Calculated properties

[HISS] C7H3IN4 (P21), under 4.5 GPa pressure (remark: doubtful): mean electron effective mass = 2.23 m_e
[hybrid DFT (HSE06)] Mg4CdHgTe6 (P1): mean electron effective mass = 0.17 m_e
[GAM] GaInO3 (P2/m): mean electron effective mass = 0.23 m_e
[DFT (PBEsol)] AlGa6As7 (R3m): mean electron effective mass = 0.03 m_e
[rVV10] C6H6IN (P21/m) (remark: doubtful): mean electron effective mass = 4.31 m_e
[vdW-DF2] BiBr3 (P21/c), uniaxially strained by +0.5% along [010]: mean electron effective mass = 0.65 m_e
[HSE12s] L-cysteine form I (C3H7NO2S): mean electron effective mass = 2.41 m_e
[rVV10+SOC] ScHI2 (R3m): mean electron effective mass = 1.04 m_e
[rSCAN] SrSiO3 (Pm-3m), -0.5% biaxial strain in the (001) plane: mean electron effective mass = 0.34 m_e
[HSE06+D3(BJ)] C16H16N2Te4 (P-1) (remark: doubtful): mean electron effective mass = 2.35 m_e
[DFT (PBEsol)] BAl6P2As5 (Imm2): mean electron effective mass = 0.35 m_e
[OFR2] SrPbIn2Al2Te8 (P422) (remark: doubtful): mean electron effective mass = 0.18 m_e
[hybrid DFT (HSE06)] As3N5 (C2/c): mean electron effective mass = 0.35 m_e
[DFT (r2SCAN)] Li2HgGeS2Se2 (Fmm2), biaxially strained by +2% in the (001) plane: mean electron effective mass = 0.19 m_e
[r2SCAN+D3(BJ)] C2F6Hg2O6S2 (P-1), under 1.5 GPa pressure (remark: doubtful): mean electron effective mass = 6.07 m_e
[AM05] Rb2CdTiO4 (I-4): mean electron effective mass = 0.63 m_e
[hybrid DFT (HSE06)] Cs2HAuCl6 (I4/mmm): mean electron effective mass = 1.76 m_e
[TASK] ZnO: mean electron effective mass = 0.25 m_e; vs expt.: electron mass 0.28 m_e (wurtzite, isotropic)
[r2SCAN+rVV10] Sc2Te3 (R-3c) (remark: doubtful): mean electron effective mass = 0.73 m_e
[mTASK] ScAl6GaAs8 (P3m1): mean electron effective mass = 1.87 m_e
[DFT-LDA] C2H6Hg2O6S2 (C2/c): mean electron effective mass = 0.64 m_e
[r2SCAN+rVV10] Pb4GeSe3Te2 (R-3m): mean electron effective mass = 0.16 m_e
[GLLB-SC] ZnMgSe2 (Pmc21): mean electron effective mass = 0.19 m_e
[HSEsol] CsTlLi2Br4 (I-42m) (remark: doubtful): mean electron effective mass = 0.51 m_e
[GLLB-SC] Sr4SeTe3 (Cmmm), uniaxially strained by -2.4% along [100] (remark: doubtful): mean electron effective mass = 0.37 m_e
[r2SCAN+D3(BJ)] PICl6 (P-421m): mean electron effective mass = 2.07 m_e
[LDA+U+SOC] TiAlO3 (R3m) (remark: doubtful): mean electron effective mass = 3.84 m_e
[r2SCAN+D3(BJ)+SOC] FrKNaAs (P-3m1) (remark: doubtful: it relaxed to a cell whose proportions differ from the given one's by over 8%): mean electron effective mass = 0.12 m_e
[revTPSS] Ca2SiSe4 (P21/m): mean electron effective mass = 0.59 m_e
[DFT (r2SCAN)] Ba2ZrPdO6 (Fm-3m) (remark: doubtful): mean electron effective mass = 0.38 m_e
[LMBJ] CaMg5As4 (P-3m1), ε_biax = +2% in the (0001) plane, all other strains zero: mean electron effective mass = 0.43 m_e
[DFT-LDA] Cs2CuAuCl2Br4 (I4/mmm): mean electron effective mass = 0.50 m_e